First-principles data

Crystal; Symmetry; System; Method; Remark; Result
a-InGaZnO4 (cooling rate 270 K/ps); -; "Ga atom (bonded to 4 O; 3.17 Å from the defect) at interstitial H (charge -1; as H on metal; nearest metals Zn at 1.6 Å, In at 1.8 Å, Zn at 3.0 Å, Ga at 3.2 Å and In at 3.3 Å)"; HSE06 on r²SCAN geometries; "such values missed their lab check; a learned potential made the glass; usually not the lowest form at this charge; includes a lasting rearrangement of the glass"; ⁷¹Ga NMR quadrupolar coupling parameter C_Q -22.0 MHz
AlN; -; Be_Al, direction-averaged, q = -1, n_def = 1e20 cm⁻³, carrier-phonon scattering not included; r²SCAN + T-matrix and Boltzmann transport; "this method missed its lab check on dopants that give free carriers; the defect's scattering is probably a little low"; "lattice thermal conductivity κL at 200 K 475 W/m-K; lattice thermal conductivity κL at 400 K 182 W/m-K; lattice thermal conductivity κL at 600 K 114 W/m-K"
intermediate of the gas-phase ligand exchange Co(acac)2 + BH3 → CoH(acac) + BH2OC(CH3)(CHC(CH3)(O)); -; "quartet, with both the old and the new bonds; acac: acetylacetonate"; ωB97X-D3(BJ); -; "B-O internuclear distance for the bond formed in going from reactants to products 1.55 Å; Mayer bond order for the boron–oxygen bond established in the course of the reaction 0.60"
a-Al2O3 slab with 7.2 surface OH per nm²; -; "reaction O-H* + MoO2Br2 → O-MoO2Br* + HBr at a full inhibitor layer of aniline (bound by aniline + OH* → C6H6N* + H2O; 4.5 per nm²), A = 1.11 nm² per cell"; r²SCAN+rVV10; "not checked against measurements; one patch of a glass that a learned potential made; the slab has a lower form; the top may be a constrained point on the way into the layer"; "saddle-point energy relative to the isolated reactants 1.22 eV; change in transition-state energy due to the inhibitor (inhibited − uninhibited, most favorable site on each) 2.24 eV"
reaction AlF3(CO)(g) → AlF3(g) + CO(g); -; -; B2GP-PLYP-D3(BJ)//ωB97X-D3(BJ); not checked against measurements; bond strength (BDE, 0 K) 0.61 eV
monoclinic (P21/c) HfO2 with Al on 6.25% of the cation sites and Nb on 6.25% of the cation sites; -; clamped to the polar phase's (001) plane at 0% biaxial strain, in its own lowest orientation, one quasi-random Hf28Al2Nb2O64 cell; r²SCAN+rVV10; -; "effective coordination of O atoms 3.3; d_mean(O), bond length 2.107 Å"
beta-Si3N4; -; Mn_Si, charge +1, spin 1, about Cs symmetry, nucleus: Si with 4 N at 1.72 to 1.75 Å, 2.95 Å from the atom with the most spin, mean of 2 alike; HSE06 hybrid DFT; the isotropic part lacks core polarization; "eigenvalue of A(²⁹Si) closest to zero -6.50 MHz; ²⁹Si principal hyperfine coupling constant (intermediate in magnitude) -6.65 MHz; largest-magnitude principal value of the ²⁹Si hyperfine tensor -9.80 MHz"
YSi; Cmcm, no. 63; Y_i; r²SCAN + transition-state theory with r²SCAN vibrations; this method missed its lab check on diffusion in compounds; lg D of the migrating defect in the [001] direction (c axis), D in cm² s⁻¹, 300 °C -12.2